| Crystal | Case | Functional | Rise of the C (at 3.9 fs) [Å] | Rise of the C (at 8.64 fs) [Å] | Rise of the C (at 13.6 fs) [Å] | Rise of the C (at 18.96 fs) [Å] | Rise of the C (at 22.82 fs) [Å] | Rise of the C (at 27.75 fs) [Å] |
|---|---|---|---|---|---|---|---|---|
| bare WC(0001), ending in W | recoil ejection of C from the surface, kick along the outward normal to the C atom, which has 6 C-W bonds to the surface and lies 1.35 Å below the highest atom, 0.88 nm² cell at 0 K, one trajectory after a recoil of 12.58 eV | r2SCAN molecular dynamics | 0.54 | 1.06 | 1.51 | 2.06 | 2.51 | 3.04 |